Calculations on S substituting for O in CaScAsO (Pmma) (1 in 8) with AM05 (remark: doubtful: it includes the strain energy of another functional's geometry) yield a substitution energy of 3.61 eV.
Calculations on AgCuAlGaSe₄ (No. 6) with DFT (r2SCAN) yield a transverse speed of sound in a polycrystal of 2.043 km/s and an elastic Debye temperature of 239.7 K.
Calculations on neutral interstitial Pb in Cs₂PbF₆ (No. 164) (27-atom host supercell, chemical potentials taken from the elemental phases) with DFT (LDA) (remark: doubtful: it includes the strain energy of another functional's geometry) yield a formation energy of -1.21 eV.
With r²SCAN+rVV10, we obtain for the neutral Ti vacancy (14-fold site) in Ti₃WCo₂ (No. 123) (24-atom host supercell, chemical potentials taken from the elemental phases) a formation energy of 3.63 eV.
With mBEEF, we obtain for the (110) surface of MgYPt2 (Fm-3m) (9.4 Å film) a density of states within about 0.2 eV of the Fermi level of 0.445 states/eV per atom.
With DFT (PBEsol), we obtain for the neutral Ta vacancy (8-fold site) in Ta₄Mo₃ (No. 139) (35 atoms per supercell) a density of states within about 0.4 eV of the Fermi level of 0.913 states/eV per atom.
With hybrid DFT (HSE06), we obtain for a neutral K vacancy (site 1 of 2) in K2ZnBr4 (P21/m) (28-atom cell, from the pure elements) (remark: doubtful: it includes the strain energy of another functional's geometry) a formation energy of 5.33 eV.
Calculations on CeAu₄Zn₂(1 0 0) surface (No. 139) (thickness t = 3.5 Å) with DFT (PBEsol) yield a work function of 4.81 eV.
With MACE-MPA-0 (machine-learned potential), we obtain for a Ta substitutional on vanadium (site 2 of 2) in NbV₄B₆ (No. 65) (sublattice concentration 1/16) a substitution energy of 0.18 eV.
Calculations on a Ga substitutional on Ge in orthorhombic MgGeN₂ (No. 33) (sublattice concentration 1/8) with DFT (r2SCAN) yield a net spin moment of the cell of 0.926 μB and a largest spin moment on one atom of 0.190 μB.
In the lab, undoped Cu3N (Pm-3m) shows a band gap of 1.75 eV. Calculations on a Sc substitutional on Cu in cubic Cu₃N (sublattice concentration 1/24) with hybrid DFT (HSE06) yield a computed widest gap near the Fermi level of 0.581 eV and a computed gap between filled and empty levels of 0.000 eV.
Calculations on YZr₄Ru₅(1 1 0) surface (No. 123) (thickness t = 9.2 Å) with hybrid DFT (HSE06) yield a density of states within about 0.2 eV of the Fermi level of 0.668 states/eV per atom.
Calculations on Ni₄Cu(1 1 0) surface (No. 87) (thickness t = 11.7 Å) with HSE12s (remark: doubtful) yield a work function of 3.95 eV.
With DFT (r2SCAN), we obtain for Ni₄CuSe₈(0 0 1) surface (No. 216) (thickness t = 4.9 Å) a computed band gap of 0.00 eV.
Calculations on RbBr₂Cl(0 1 0) surface (No. 8) (thickness t = 12.8 Å) with DFT (LDA) yield a computed band gap of 1.99 eV.
With SOGGA11, we obtain for Cu4CrFeSi2Se8 (Amm2) (remark: doubtful: it includes the strain energy of another functional's geometry) a formation energy of -0.19 eV/atom.